{"formula": "CrCu2", "sg": "No. 139", "case": "fixed CrAu2 cell", "xc": "PBEsol+SOC", "computed VBM–CBM gap [eV]": 0.0}
{"formula": "LaAu2ZnSn", "sg": "No. 129", "xc": "DFT (PBEsol)", "V/N [Å³ per atom]": 22}